DFT results

1. Pb2MgS2Se in Immm: AM05 m_e* 0.22 m_0
2. AlGaTe3 in Cmc21: LDA (remark: doubtful) m_e* 0.22 m_0
3. ZnSiSb2 in Pna21: optB88-vdW m_e* 0.06 m_0
4. Pb2Cd2S3Te in Pm: vdW-DF3-opt1 m_e* 0.24 m_0